Calculated properties

hybrid DFT (HSE06) gives Li on Ga's site next to Zn on Ga's site in wurtzite GaN (P63mc) (charge -1, spin 1, about Cs symmetry, nucleus: Zn with 4 N at 2.00 to 2.03 Å, part of the defect, 3.29 Å from the atom with the most spin) (remark: the isotropic part lacks core polarization) a ⁶⁷Zn HFC tensor eigenvalue of least magnitude of -9.26 MHz, a ⁶⁷Zn HFC tensor eigenvalue of intermediate magnitude of -11.6 MHz and a principal component of A(⁶⁷Zn) with the largest absolute value of -15.6 MHz.